DFT results

Q: What does GGA-PBEsol give for Co2TiSi2 (I4/mmm) (on the lattice of Co2HfSi2)?
A: The theoretical band gap is 0.00 eV.

Task: estimate the SCAN result for cubic Cu₂Ge (#225).
Answer: theoretical band gap 0.00 eV

Task: estimate the HSE result for tetragonal ScAgO (#129).
Answer: theoretical band gap 0.00 eV

Task: estimate the QSGW result for TiRuTe (F-43m) (on the lattice of TiFeTe).
Answer: theoretical band gap 1.46 eV